## hydroxylated α-cristobalite SiO2(101) (single silanols, 4.9 OH/nm²), band of the antisymmetric C-H stretch of CH3 bonded to C (6 modes per cell) at the reacting site after the step O-HfCl3* + tBuOH → O-HfCl2(OtBu)* + HCl (earlier: HfCl4 binds at O-H and loses Cl as HCl), computational cell 1.6 nm² in area
DFT-PBEsol results
remark: not checked against measurements; the product may have lower forms; rough, from few k-points
integrated IR absorption intensity per cell, summed over both in-plane polarisations: 71 km/mol